| formula | system | theory | remark | initial-state oxygen 1s core-electron binding energy minus its mean value in the film without defects [eV] | O 1s binding energy shift in the initial-state approximation, relative to the same atom without the defect [eV] |
|---|---|---|---|---|---|
| InGaZnO₄ in the amorphous phase | O atom (bonded to 2 Ga and 1 Zn; 2.62 Å from the defect) at an O vacancy (charge +2; the missing O was bonded to 1 In, 1 Ga and 2 Zn; nearest metals Zn at 1.9 Å, Ga at 2.4 Å, Zn at 2.5 Å, In at 2.6 Å and Ga at 3.4 Å) | DFT (r2SCAN) | not checked against measurements; a learned potential made the glass; includes a lasting rearrangement of the glass; without the cell's charged background, about 0.2 eV higher per unit of positive charge; with the core hole its sign may differ | 0.02 | 0.03 |